Ni on Al's site in Ga7AlAs8 (F-43m) (an ordered alloy) was studied in HSE, where its d$_{NN}$(Ni–As) at q = 0 equals 2.37 Å, its Ni displacement from the ideal lattice site, charge state 0 equals 0.07 Å, its d$_{NN}$(Ni–As) at q = -1 equals 2.40 Å, its Ni displacement from the ideal lattice site, charge state -1 equals 0.09 Å, its d$_{NN}$(Ni–As) at q = -2 equals 2.35 Å and its Ni displacement from the ideal lattice site, charge state -2 equals 0.08 Å.